Computed values

[revPBE+D3(BJ)] Ga2AsCl (Pmn21), (100) surface, 7.9 Å film (remark: doubtful: the cells may differ in a second way, such as a distortion that only some of them made, so their differences needn't come from the stated change): calculated bandgap energy = 1.28 eV
[r2SCAN+rVV10] Se1 Te1 W1 (P6₃mc), 2D sheet, number of layers: 1 (remark: doubtful): electron affinity χ = 3.17 eV